Compound & Symmetry & System & Method & Formation energy [eV] \\
\hline
Cu₃AgBe₄ & P4/mmm & neutral vacancy on the copper sublattice, at the Cu-rich extreme & r²SCAN & 1.14 \\
BaSb2Te4 & R-3m & neutral Sb vacancy, Sb-rich & r2SCAN+rVV10 & 1.90 \\
PbB₄O₇ & Pmn2₁ & neutral vacancy on the oxygen sublattice, at the O-rich extreme & r²SCAN & 6.18 \\
Cu₄Hf₇S₁₆ & R3̄m & neutral vacancy on the sulfur sublattice, at the S-rich extreme & r2SCAN+rVV10 & 3.04 \\
PbSm₂ZrO₇ & P4₁22 & neutral vacancy on the oxygen sublattice, at the O-rich extreme & r²SCAN & 2.19 \\
CsNaMnAs₂O₆ & P2₁ & neutral vacancy on the oxygen sublattice, at the O-rich extreme & r2SCAN+U & 2.41 \\
Li11Mg2Ga5Al6O24 & C2/m & neutral Ga vacancy, Ga-rich & r²SCAN & 8.92 \\
Ba₄As₂Se & Cc & neutral vacancy on the selenium sublattice, at the Se-rich extreme & r²SCAN & 5.02 \\
Sr₃Nb₆Cl₂F₁₈ & P3̄m1 & neutral vacancy on the niobium sublattice, at the Nb-rich extreme & r²SCAN & 2.44 \\
NaCa3GaAs2Te2 & P21/c & neutral Te vacancy, Te-rich & r2SCAN+rVV10 & 4.47 \\
Li₈Cd₂As₂Se₃ & R3̄m & neutral vacancy on the selenium sublattice, at the Se-rich extreme & r2SCAN+rVV10 & 5.03 \\
LiFeAs2O7 & C2 & neutral O vacancy, O-rich & r2SCAN+U & 2.40 \\
Mg₉In₁₄GeS₃₂ & Cmm2 & neutral vacancy on the indium sublattice, at the In-rich extreme & r²SCAN & 4.81 \\
ordered Mg₀.₅Cd₀.₅Te & P4̄m2 & neutral vacancy on the cadmium sublattice, at the Cd-rich extreme & r²SCAN & 3.29 \\
Li₄Mg₂HfZr₃N₈ & R3̄m & neutral vacancy on the nitrogen sublattice, at the N-rich extreme & r²SCAN & 4.07 \\
Li₁₂Ag₃₆Po₅Te₂ & P3̄ & neutral vacancy on the lithium sublattice, at the Li-rich extreme & r²SCAN & 1.43 \\
Sc₂Hf₃N₆ & C2/m & neutral vacancy on the nitrogen sublattice, at the N-rich extreme & r²SCAN & 3.30 \\
La4RhSn4 & C2/m & neutral Sn vacancy, Sn-rich & r²SCAN & 1.96 \\
Mn₄Pt₁₂B & Im3̄m & neutral vacancy on the manganese sublattice, at the Mn-rich extreme & r²SCAN & 2.79 \\
Gd2V2O2Se3 & P3m1 & neutral V vacancy, V-rich & r²SCAN & 1.79 \\
ordered In₀.₅Ga₀.₅N & P3m1 & neutral vacancy on the gallium sublattice, at the Ga-rich extreme & r²SCAN & 5.56 \\
MnScHf₃N₅ & R3m & neutral vacancy on the nitrogen sublattice, at the N-rich extreme & r²SCAN & 3.07 \\
Sr7Mg2Sb2Te6 & P-3m1 & neutral Te vacancy, Te-rich & r2SCAN+rVV10 & 4.75 \\
WC-type NbN & - & neutral vacancy on the nitrogen sublattice, at the N-rich extreme & r²SCAN & 4.69 \\
KPb₂BiSe₂S₂ & R3̄m & neutral vacancy on the lead sublattice, at the Pb-rich extreme & r2SCAN+rVV10 & 3.33 \\
VNiPt₂ & P4/mmm & neutral vacancy on the nickel sublattice, at the Ni-rich extreme & r²SCAN & 1.43 \\
HgCd₂ZnO₄ & I4̄ & neutral vacancy on the cadmium sublattice, at the Cd-rich extreme & r²SCAN & 5.22 \\
Bi₂MnSe₄ & C2/m & neutral vacancy on the bismuth sublattice, at the Bi-rich extreme & r2SCAN+rVV10 & 2.37 \\
Mg₂Ti₇O₁₅ & P2₁/m & neutral vacancy on the oxygen sublattice, at the O-rich extreme & r²SCAN & 5.62 \\
Rb₂CoTe₃O₁₂ & C2/m & neutral vacancy on the oxygen sublattice, at the O-rich extreme & r2SCAN+U & 1.61 \\
Co21Cu6Al25Ge2 & R-3m & neutral Co vacancy, Co-rich & r²SCAN & 0.23 \\
ThSnSe₃ & Cmcm & neutral vacancy on the selenium sublattice, at the Se-rich extreme & r2SCAN+rVV10 & 2.49 \\